With r²SCAN+rVV10, we obtain for Li2GeS3 (Cmc21) a volume per atom of 20.1 Å3/atom.
With DFT-PBE, we obtain for BaReRuP2 (I-4m2, No. 119) a net spin moment of 0.00 μ_B/atom.
Calculations on cesium hexafluorotitanate (P-3m1, No. 164) with DD-r²SCANH with spin-orbit coupling yield a calculated bandgap of 10.37 eV.
Calculations on Cu3Au-type Al3Zr at Zr richness 0.65 with Quantum ESPRESSO (PBE, unrelaxed) yield a percentage of exposed {100} facets of 19.1 % and a Φ_avg of 4.26 eV.